Calculated properties

monoclinic hafnium dioxide (P2_1/c, no. 14), Y_Hf-Zr_Hf complex, charge 0, spin 1/2, about C1 symmetry, nucleus: O with 3 Hf at 2.04 to 2.16 Å, 2.74 Å from the atom with the most spin by r2SCAN on HSE06 geometries (remark: in a test radical the isotropic part was over 25% off the all-electron value) -> isotropic ¹⁷O hyperfine constant A_iso -14.7 MHz, electron–nuclear dipolar coupling constant T for ¹⁷O (A∥ = A_iso + 2T) -14.0 MHz